DFT results

EtOH adsorbed on amorphous Si2N2O with 1.7 NH2, 3.4 OH and 3.4 NH per nm², not dissociated, surface concentration 0.85E14 cm-2 by r2SCAN+rVV10 (remark: one small patch, and a learned potential made the glass; the surface is metastable, as it has a lower form) → shortest O-H···O hydrogen bond length, from surface H to acceptor O 1.68 Å, maximum adsorption-induced O–H bond length change 0.020 Å, maximum adsorption-induced C–O bond length change 0.011 Å
OsLaSi₃ (I4mm, #107), r2SCAN-relaxed structure by GGA-PBEsol → areal ballistic conductance for transport normal to the (001) plane 0.524 ×10¹⁵ S/m², areal ballistic conductance for transport normal to the (100) plane 0.367 ×10¹⁵ S/m², areal ballistic conductance for transport normal to the (110) plane 0.356 ×10¹⁵ S/m², areal ballistic conductance for transport normal to the (101) plane 0.399 ×10¹⁵ S/m², areal ballistic conductance for transport normal to the (111) plane 0.375 ×10¹⁵ S/m²